Compound  System  Functional  Ru-O bond length (avg.) [Å]  Ru-C bond length (avg.) [Å]  Shortest intermolecular d(O···H) [Å]  Shortest intermolecular hydrogen–hydrogen contact distance [Å]  Shortest intermolecular d(C···H) [Å]
solid Ru(C8H10)(acac)2 (C8H10 has SMILES C1=CC2C=CC1CC2)  molecules packed in space group P21, Z(primitive) = 8  rev-vdW-DF2  2.074  2.185  2.28  2.05  2.63